{"formula": "Co3MnS4", "sg": "P-43m", "xc": "r²SCAN", "Curie Weiss temperature [K]": -1250}
{"formula": "VFePd4", "sg": "Pmmm", "xc": "r²SCAN", "resistivity times mean free path along worst axis [×10⁻¹⁶ Ω m²]": 26.6, "spin polarisation of current [%]": 16}
{"formula": "monoclinic As2 C1 La6", "sg": "P2₁/c", "xc": "r2SCAN+rVV10", "field gradient Vzz (C) [×10²¹ V/m²]": 0.45, "field gradient's asymmetry (C)": 0.17, "field gradient Vzz (As) [×10²¹ V/m²]": -3.93, "field gradient's asymmetry (As)": 0.43, "quadrupole coupling size (As) [MHz]": 29.6, "highest NQR line (As) [MHz]": 15.2}
{"formula": "hexagonal potassium hexafluoromanganate(IV)", "xc": "r2SCAN+U", "gap slope with pressure [meV/GPa]": 0.5, "calculated gap slope with log volume [eV]": -0.01, "calculated least direct gap slope with log volume [eV]": -0.01, "log moment slope with log volume": 0.03, "hydrostatic bulk modulus [GPa]": 29.0}
{"formula": "NiH2P2O6·6H2O", "sg": "P21/c", "xc": "r2SCAN+U+rVV10", "electron density of states mass [m_e]": 17, "effective density of conduction states at 300 K [per cm³]": 1.8e+21, "distance to the next conduction band of its spin [eV]": 0.00, "distance to the conduction bottom of the other spin [eV]": 0.54, "hole mass [m_e]": 23, "hole density of states mass [m_e]": 12}
{"formula": "orthorhombic Sb3 Se1 Y4", "sg": "Cmmm", "xc": "r2SCAN+rVV10", "permittivity at 633 nm (ε1)": 9.6, "permittivity at 633 nm (ε2)": 8.1}
{"formula": "tetragonal Mg3 Pd12 Sb1", "sg": "P4/mmm", "xc": "r²SCAN", "field gradient Vzz (Sb) [×10²¹ V/m²]": 1.06, "field gradient's asymmetry (Sb)": 0.00, "quadrupole coupling size (Sb) [MHz]": 13.9, "highest NQR line (Sb) [MHz]": 4.17}
{"formula": "rhombohedral PbZrO₃ (lead zirconate)", "sg": "R3̄c", "xc": "r²SCAN", "electron density of states mass [m_e]": 0.96, "effective density of conduction states at 300 K [per cm³]": 2.4e+19, "distance to the next conduction band [eV]": 0.50, "hole mass [m_e]": 0.83, "hole density of states mass [m_e]": 1.9, "effective density of valence states at 300 K [per cm³]": 6.4e+19}
{"formula": "orthorhombic F4 Ge1 Tl2", "sg": "Fmm2", "xc": "r²SCAN", "hole mass (along b) [m_e]": 1.3, "hole mass (along a) [m_e]": 5.3, "hole mass (along c) [m_e]": 6.8}
{"formula": "tetragonal Ag1 Ga14 Mg1", "sg": "P4/mmm", "xc": "r²SCAN", "mean Bader charge (Mg) [e]": 1.56, "mean Bader charge (Ag) [e]": -0.19, "mean Bader charge (Ga) [e]": -0.10}
{"formula": "rhombohedral Au1 Ba1 I1 Sr1", "sg": "R3m", "xc": "r2SCAN+rVV10", "electrons per atom (filled shells, Ba 5p)": 6.0, "band centre from the valence band top (filled shells, Ba 5p) [eV]": -14.34, "electrons per atom (filled shells, Au 5d)": 9.8, "band centre from the valence band top (filled shells, Au 5d) [eV]": -4.80, "electrons per atom (filled shells, I 5p)": 5.7, "band centre from the valence band top (filled shells, I 5p) [eV]": -4.78}
{"formula": "monoclinic CuCm₄O₇", "sg": "C2/m", "xc": "r²SCAN", "volume [Å³ per atom]": 14.0}
{"formula": "rhombohedral Ca1 Nb1 O3", "sg": "R3c", "xc": "r²SCAN", "unscreened plasma energy of free electrons [eV]": 4.11, "least unscreened plasma energy over polarisations [eV]": 4.06, "lowest plasmon [eV]": 2.07, "width of clear window above plasmon [eV]": 2.80, "plasmonic quality −ε1/ε2 at 633 nm": 0.66, "sunlight absorbed by an opaque piece [%]": 50}
{"formula": "orthorhombic Nd1 Pd2 Si1", "sg": "Pnma", "xc": "r²SCAN", "plasma frequency [eV]": 2.35, "rms Fermi velocity [×10⁵ m/s]": 3.11, "resistivity times mean free path [×10⁻¹⁶ Ω m²]": 29.7, "lowest plasma frequency [eV]": 1.68, "highest plasma frequency [eV]": 2.65, "resistivity times mean free path along best axis [×10⁻¹⁶ Ω m²]": 23.4}
{"formula": "tetragonal Ag4 Mg5 Ni1", "sg": "P4/mmm", "xc": "r²SCAN", "shear modulus [GPa]": 30.7, "Young's modulus [GPa]": 81.0, "Poisson ratio": 0.32, "density [g/cm³]": 5.92, "hydrostatic bulk modulus [GPa]": 74.8, "universal anisotropy index": 3.8}
{"formula": "orthorhombic Cu3 Ge1 S4", "sg": "Pmn2₁", "xc": "r²SCAN", "resistivity times mean free path along worst axis [×10⁻¹⁶ Ω m²]": 32.9}